First-principles data

## SnSb4Se4 (0001) (P-3m1)
r2SCAN+rVV10 results
surface energy: 0.2 J/m²

## NiPt (213) (I41/amd)
DFT-r2SCAN results
surface energy: 1.9 J/m²

## Bi3ZrIr4O14 (11-20) (R-3m)
DFT-r2SCAN results
surface energy: 1.2 J/m²

## KTlHfTiTe4 (001) (P2/m)
DFT-r2SCAN results
surface energy: 0.3 J/m²

## rubidium metaphosphate (131) (Cmcm)
DFT-r2SCAN results
remark: perhaps lowered by a distortion
surface energy: 0.3 J/m²

## V5Rh3 (100) (P-4m2)
DFT-r2SCAN results
surface energy: 2.5 J/m²

## CdSbAs (100) (I212121)
r2SCAN+rVV10 results
surface energy: 0.6 J/m²

## MoO2I2 (010) (C2/c)
r2SCAN+D4 results
surface energy: 0.2 J/m²

## Na6Cd2O2(O2)3 (10-14) (R3m)
DFT-r2SCAN results
remark: may be polar
surface energy: 0.8 J/m²

## ZnGaAlAs2Se (P3m1), (11-20) surface
DFT-r2SCAN results
surface energy: 0.7 J/m²

## ordered NaCd0.5Zn0.5Br2 (110) (I-42m)
DFT-r2SCAN results
surface energy: 0.1 J/m²

## CeSm2Ru2 (C2/c), (11-1) surface
DFT-r2SCAN results
surface energy: 1.0 J/m²

## Fe3ReO8 (111) (C2)
DFT-r2SCAN results
remark: may be polar
surface energy: 0.7 J/m²

## TiMnRuAl (221) (F-43m)
r2SCAN+rVV10 results
surface energy: 2.5 J/m²

## K14AgBiO4(PO4)4 (120) (P1)
DFT-r2SCAN results
surface energy: 0.3 J/m²

## Si3N4 (Imma), (013) surface
DFT-r2SCAN results
remark: may be polar
surface energy: 2.6 J/m²
measured: Si3N4 (phase not stated): mean surface energy 1.8 J/m² (clean powder)

## GaTiSbO6 (001) (P-421m)
DFT-r2SCAN results
surface energy: 1.3 J/m²

## CoRu (20-21) (P63/mmc)
DFT-r2SCAN results
surface energy: 2.5 J/m²

## NaCaMgAlSi4O12 (110) (C2)
DFT-r2SCAN results
remark: may be polar
surface energy: 1.2 J/m²

## AgMn2AlTe4 (I-4), (213) surface
r2SCAN+rVV10 results
remark: may be polar
surface energy: 0.6 J/m²

## Na2TeO3 (P21/c), (100) surface
DFT-r2SCAN results
surface energy: 0.2 J/m²

## Mo4Fe3Si5 (Amm2), (311) surface
DFT-r2SCAN results
surface energy: 2.2 J/m²

## Sr2BeSi2O7 (101) (P-421m)
DFT-r2SCAN results
surface energy: 1.1 J/m²

## MnRhGa (0001) (P3m1)
DFT-r2SCAN results
surface energy: 1.4 J/m²